DFT results

Calculations on Zr5ZnSb9 (P4/n) with r2SCAN yield an EFG tensor eigenvalue V_zz for Zn of -3.40 ×10²¹ V/m², an asymmetry parameter of the electric field gradient at Zn of 0.00, a magnitude of C_Q(Zn) of 10.0 MHz and a highest Zn NQR frequency of 3.01 MHz.

With r2SCAN+rVV10, we obtain for Rb₂LiVS₄ (Fddd) an EFG tensor eigenvalue V_zz for Rb of 1.84 ×10²¹ V/m², an asymmetry parameter of the electric field gradient at Rb of 0.07, a magnitude of C_Q(Rb) of 5.94 MHz, a highest Rb NQR frequency of 2.97 MHz, an EFG tensor eigenvalue V_zz for Li of -0.052 ×10²¹ V/m² and an asymmetry parameter of the electric field gradient at Li of 0.44.